First-principles data

- CoFeB₂ in Pmc2₁: DFT-r2SCAN largest sphere-integrated spin magnetic moment 1.76 μ_B, energy of the lowest competing magnetic order relative to the lowest altermagnetic order -37 meV per magnetic atom
- Zr6TaIn5 in Cmmm: DFT-r2SCAN ħω_p 2.55 eV, vF,rms 2.97 ×10⁵ m/s, ρλ 24.4 ×10⁻¹⁶ Ω m², minimum plasma frequency 2.16 eV, plasma frequency along the direction where it is highest 2.77 eV, resistivity × MFP along the best axis 21.1 ×10⁻¹⁶ Ω m²
- C7H8Br2 in P-1: r²SCAN+rVV10 average atomic basin volume of carbon from Bader analysis 10.7 Å3, average atomic basin volume of hydrogen from Bader analysis 6.7 Å3, average atomic basin volume of bromine from Bader analysis 35.2 Å3
- Rb6AsP in P-6m2: r²SCAN+rVV10 electric field gradient Vzz at As 2.41 ×10²¹ V/m², arsenic electric field gradient (EFG) asymmetry parameter 0.00, absolute value of eQV_zz/h at the arsenic nucleus 18.2 MHz, frequency of the uppermost As NQR line 9.08 MHz, electric field gradient Vzz at P 0.58 ×10²¹ V/m², phosphorus electric field gradient (EFG) asymmetry parameter 0.00
- C17H11Br2NO2 in P-1: r²SCAN+rVV10 per-atom electron population of the occupied N(2p) states 3.1, barycentre of the filled part of the N 2p band referenced to the valence band edge Ev -5.67 eV, per-atom electron population of the occupied Br(4p) states 5.0, barycentre of the filled part of the Br 4p band referenced to the valence band edge Ev -2.67 eV
- TiCoLi₄O₆ in C2: r²SCAN+U average atomic basin volume of lithium from Bader analysis 2.8 Å3, average atomic basin volume of cobalt from Bader analysis 6.6 Å3, average atomic basin volume of titanium from Bader analysis 6.6 Å3, average atomic basin volume of oxygen from Bader analysis 12.8 Å3
- GaAuCuMn in F4̄3m: r²SCAN with spin–orbit coupling spin magnetization μ₀M 0.80 T
- BiAu₂BaAs in P2₁/m: r²SCAN+rVV10 unscreened free-electron (Drude) plasma energy 3.88 eV, lowest principal unscreened plasma frequency 2.10 eV, lowest plasmon frequency 11.44 eV, solar absorptance αs (opaque) 49 %, daylight transmission at 10 nm thickness 28 %, hyperbolic bandwidth 0.02 eV
- BiLu₂O₂ in I4/mmm: DFT-r2SCAN ħω_p 5.03 eV, vF,rms 13.1 ×10⁵ m/s, ρλ 25.5 ×10⁻¹⁶ Ω m², minimum plasma frequency 0.31 eV, plasma frequency along the direction where it is highest 6.16 eV, resistivity × MFP along the best axis 17.0 ×10⁻¹⁶ Ω m²
- CeCsTe₂ in R3̄m: r²SCAN+rVV10 net magnetization 0.0 Bohr magnetons per atom
- Pt₂TiHf₃N in Immm: DFT-r2SCAN CIELAB lightness L* 76, CIELAB red-green coordinate a* 1, b* value 2, colour coordinate C* (CIELAB) 3
- Y₄CTeSe₂ in P2/m: DFT-r2SCAN reflectivity at 450 nm 22 %, reflectivity at 550 nm 30 %, reflectivity at 633 nm 25 %, reflectivity at 650 nm 25 %
- FeAs₂O in Pmc2₁: r²SCAN+rVV10 net magnetization 0.0 Bohr magnetons per atom
- PdMnCaAs₂ in I4̄m2: DFT-r2SCAN ⟨q_Bader⟩(Ca) 1.45 e, ⟨q_Bader⟩(Mn) 0.82 e, ⟨q_Bader⟩(Pd) -0.50 e, ⟨q_Bader⟩(As) -0.88 e
- AgYLa₂ in P4mm: DFT-r2SCAN formation energy from the elements -0.1 eV per atom
- GaSc₃S₂ in Immm: DFT-r2SCAN incompressibility 91 GPa
- Ga₃ZnBa in I4̄m2: DFT-r2SCAN 5d-projected local density of states at the Fermi level per eV per barium atom 0.36, 3d-projected local density of states at the Fermi level per eV per zinc atom 0.013, 4s-projected local density of states at the Fermi level per eV per gallium atom 0.027, 4p-projected local density of states at the Fermi level per eV per gallium atom 0.34
- Pb3Sn4S8 in C2/m: r²SCAN+rVV10 cell volume per atom 26 Å³ per atom
- VBaKF₆ in P3m1: DFT-HSE06 theoretical bandgap 3.6 eV
- Ti₄HfS₈ in R3̄m: DFT-r2SCAN formation energy from the elements -1.6 eV per atom
- Al₄PdLa in Pmma: DFT-r2SCAN CIELAB lightness L* 82, CIELAB red-green coordinate a* -1, b* value -1, colour coordinate C* (CIELAB) 1
- MnCr₄ in I4/m: DFT-r2SCAN d ln M/d ln V 1.46, inverse volume compressibility 76.6 GPa
- C₁₁H₁₄BrKN₄O₂Pt in C2/m: r²SCAN+rVV10 (remark: elastically unstable) elastic stiffness constant C44 1.1 GPa, elastic stiffness constant C55 6.5 GPa, elastic stiffness constant C66 -0.2 GPa, elastic stiffness constant C15 11.0 GPa, elastic stiffness constant C25 -0.8 GPa, elastic stiffness constant C35 0.8 GPa
- W₂NaO₂Br₆ in Imm2: DFT-r2SCAN TMF 449 K, Weiss temperature θW 373 K, magnon bandwidth W 274 meV, max. magnon speed 27 km s⁻¹